Calculated properties

crystal; method; result
Si(001)/SiO2 interfacial B hop (path Si⁰-Si³⁺-O, model A, entry #5, r(Si-Si) = 2.33 Å, θ(Si-O-Si) = 131°, charge +1); HSE06; hop reaction energy (EFS − EIS) -0.06 eV
Mo Σ11(113) GB with a loose-site vacancy and co-segregated interstitials O (site 1) and S (site 3); r²SCAN; "segregation energy per defect -2.04 eV; grain boundary excess volume 1.70 Å"
P_Si at the a-Ti0.50(Si,Ge)0.50/Si0.5Ge0.5 interface (wide sample 4, layer 4, site 1, nearest neighbors: 2 Ge, 2 Si); r²SCAN; "dopant-induced volume change 0.544 Å³; post-dopant-removal residual energy -6e-05 eV; magnitude of the residual volume change after removing the dopant 0.32 Å³"
the insertion of InBr into H3Si-SiH3; CCSD(T) at the basis limit; "insertion TS energy relative to isolated reactants 200.20 kJ mol⁻¹; overall reaction energy 17.52 kJ mol⁻¹; singlet-triplet energy gap ΔEST of the attacker 317.44 kJ mol⁻¹"
oxygen on a monolayer of Rh on Ru on Os(0001) at +1.6% strain; the mean of r2SCAN and BEEF-vdW; "Ead of O at 1/4 ML coverage -1.98 eV; differential adsorption energy of oxygen on going from 1/4 to 1/2 monolayer -1.38 eV; energy of interchanging the first and second layers of the O-covered surface 0.006 eV atom⁻¹"
oxygen on a monolayer of Pt on Ir(111), after 3 L of O2 at 400 K; kinetic Monte Carlo on r2SCAN (VASP); oxygen surface coverage 0.00 ML
substitutional Al on Ge site 4 of plane 4, with 2 Ge and 2 Si nearest neighbors, in sample 2 of an amorphous Ti0.62(Si,Ge)0.38 contact to Si0.5Ge0.5; r²SCAN; "dopant-induced volume change 0.534 Å³; post-dopant-removal residual energy 0.00042 eV; magnitude of the residual volume change after removing the dopant 0.24 Å³"
insertion of GeH2 into the H3Si–GeH3 bond; CCSD(T) at the basis limit; "insertion TS energy relative to isolated reactants 11.43 kJ mol⁻¹; overall reaction energy -182.35 kJ mol⁻¹; singlet-triplet energy gap ΔEST of the attacker 112.28 kJ mol⁻¹"
Ge hopping along Si²⁺-O-Si³⁺ at a Si(110)/SiO2 interface, model D (across 12: Si-O-Si 134°); HSE06 (CP2K, on relaxed structures, arrangements: 3, test path: True); Em 0.71 eV
Ru (10-14) GB structure 2 with C_i at site 1; r2SCAN (VASP, on a learned potential's structure, cutoff ev: 450, mesh ang: 32, semicore: True); segregation energy per defect -1.71 eV
O* on the Pd(111)-supported Re monolayer with -3.1% applied strain; r2SCAN (VASP, free layers: 2, k points: 12, layers: 4, spin orbit: False); "Ead of O at 1/4 ML coverage -3.42 eV; ω⊥ of adsorbed O at θ = 1/4 ML 560 cm⁻¹"
insertion of B(OH) into the H3Si–GeH3 bond; ωB97M-V (PySCF); insertion TS energy relative to isolated reactants 65.56 kJ mol⁻¹
O-doped W Σ5(310) GB (interstitial site 1); r2SCAN (VASP, on a learned potential's structure, cutoff ev: 450, mesh ang: 32, semicore: True); segregation energy per defect -3.42 eV
sample 14 of the contact of amorphous Ti0.50Si0.50 on silicon with Si replaced by Sb at plane 2, site 1 (4 Si neighbours); HSE06 + SOC; "energy of segregation from the bulk -0.61 eV; ΦBn shift -0.02 eV"
F hopping along Si³⁺-O-Si³⁺ at a Si(111)/SiO2 interface, model C (across 22: Si-O-Si 136°) at -2.4% strain with charge -1; HSE06; formation energy referenced to the atom in crystalline Si and the host in the same charge state -2.82 eV
sample 2 of the contact of amorphous Mo0.33Si0.67 on silicon with Si replaced by Sn at plane 2, site 1 (4 Si neighbours); r2SCAN (our DFT code, on VASP's structure, k points: 4, spin orbit: False); "energy of segregation from the bulk -0.07 eV; ΦBn shift -0.084 eV"